Computed values

crystal & system & functional & remark & result \\
\hline
a free-standing (110) film of 6 cation layers cut from rutile (P42/mnm) TiO2 & 2×1 cell, bare, doped with 1 Sr for Ti and 1 O vacancy per 38 Å² cell, dopants in the middle layers & PBEsol on r²SCAN+rVV10 geometries & not checked against measurements & solution energy (taking up rock-salt SrO and giving off rutile TiO2) 0.856 eV per Sr; doping-induced change in vacuum-level offset (absolute value) 0.47 eV \\
a free-standing (111) film of 6 cation layers cut from monoclinic (P21/c) Hf0.5Zr0.5O2 & Hf and Zr in alternate planes, bare, doped with 1 Sr for Hf and 1 O vacancy per 49 Å² cell, dopants in the middle layers & one-shot HSE06 on r²SCAN+rVV10 orbitals and geometries & not checked against measurements & E_sol vs. SrO (rock salt, consumed) and HfO2 (monoclinic, released) 1.398 eV per Sr \\
free-standing (101) slab of tetragonal (P42/nmc) ZrO2 with 6 cation layers & indexed on a 3.6 × 3.6 × 5.2 Å cell, with 2 H2O taken up on each face, doped with 1 Sr for Zr and 1 O vacancy per 45 Å² cell, dopants in the outermost cation layer & LDA on r²SCAN+rVV10 geometries & not checked against measurements & E_sol vs. SrO (rock salt, consumed) and ZrO2 (monoclinic, released) -1.675 eV per Sr \\